Calculated properties

Y2LaMg2 (space group No. 63)
functional: HSE12s
calculated E_gap: 0.0 eV

SnSiBi2Te6 (space group P31m)
functional: mBJ
calculated E_gap: 0.7 eV

LaBiPbSnO6 (space group R3)
functional: HSE06 hybrid DFT
calculated E_gap: 3.1 eV

PtTeSe2S2 (space group P1)
functional: r²SCAN+D3(BJ)
calculated E_gap: 0.0 eV